Computed values

- CsYHgBr6 in P312, No. 149, pressurized to 1 GPa: HSE theoretical bandgap 3.2 eV
- InGa4P2As3 in R3m: r²SCAN theoretical bandgap 1.0 eV